Calculated properties

formula	case	theory	remark	result
gaseous Ir(OAc)	name: (acetato)iridium	B2GP-PLYP-D3(BJ)//ωB97X-D3(BJ)	the singlet is spin-contaminated, so the true gap may differ much; a ground state's spin is unsure	electronic energy of the singlet state with respect to the triplet state 0.08 eV
2H-AlN	Y(Al)-V(Al) pair, μ_tot(q = -1) = 2 μB, μ_tot(q = -2) = 1 μB, q = -2 in a metastable atomic configuration	HISS + one-dimensional multiphonon theory with HSE06 coupling	from an extrapolated curve; other routes probably dominate; such values missed their lab check badly, and real capture can be far faster	hole trapping cross-section at 300 K, direct multiphonon mechanism, trap charge -2 before capture 9.9e-22 cm²
the gas-phase reaction AlCl2(OSiMe3) → AlCl2 + OSiMe3	-	a collision-limit estimate on r²SCAN-D4//PBE0-D3(BJ)	not checked against measurements	upper-bound log10 k(p→∞) at 200 °C, with k in s⁻¹ -38.7; upper-bound log10 k(p→∞) at 300 °C, with k in s⁻¹ -28.6; upper-bound log10 k(p→∞) at 400 °C, with k in s⁻¹ -21.4
I atom transfer from adsorbed SiF3I to the Si-terminated NbSi2(10-12) surface, leaving SiF3*	-	rev-vdW-DF2	this method missed its lab check	barrier height from the adsorbed reactant to the transition state 0.13 eV; apparent activation barrier, referenced to the gas-phase reactant -0.22 eV